DFT (r2SCAN) run on NiPt5In2 (I4/mmm) finished: shear modulus = 76 GPa, Young's modulus = 205 GPa